First-principles data

LiMgPd2Al2 [Pmc21] by r²SCAN => volumetric mass density 5.45 g/cm3, formation energy with respect to competing phases 84 meV per atom, cohesive energy 3.73 eV/atom, DOS at E$_F$ 0.30 per eV per atom
Sn$_2$Cd$_2$As$_3$P [C2] by r2SCAN+rVV10 => volumetric mass density 5.47 g/cm3, formation energy with respect to competing phases 2 meV per atom, cohesive energy 2.96 eV/atom
Bi$_4$GeTe$_7$ [P-3m1] by optB86b-vdW => volumetric mass density 7.49 g/cm3, formation energy with respect to competing phases 1 meV per atom; vs experiment: density = 7.638 g/cm³ (trigonal, calculated from X-ray cell)
Pb$_6$GeO$_8$ [P6$_3$mc] by r²SCAN => volumetric mass density 7.59 g/cm3, formation energy with respect to competing phases 3 meV per atom, cohesive energy 4.28 eV/atom